Computed values

With PBEsol ΔSCF on r2SCAN+rVV10 geometries, we obtain for a Hf atom (bonded to 4 Cl, and to 3 O of the surface) of intact adsorbed HfCl4 on hydroxylated m-HfO2(001) at a bridging OH coverage of 7.6 nm⁻² (at a coverage of 0.95/nm²) (remark: its lab check passed, but had no case like this; partly dissociated, with a bond stretched by over 18%; its calibration, in a metal, may not carry over; less sure for a transition metal in a compound) a core-level Hf 4f7/2 binding energy (from the vacuum level of the adsorbate-free surface, calibrated to one measured line) of 21.53 eV.